Q: What does r²SCAN+rVV10 shifted to the HSE06 gap give for UIn3Y3Se8 [R-3m]?
A: The calculated offset of the absorption onset above the band gap is 0.55 eV, the direct absorption onset at α = 10 μm⁻¹ is 3.08 eV, the absorption coefficient at 589 nm from direct transitions is 1.5 per μm and the ideal solar conversion efficiency of a 0.5 micron thick PV cell without phonon-assisted absorption is 18.3 %.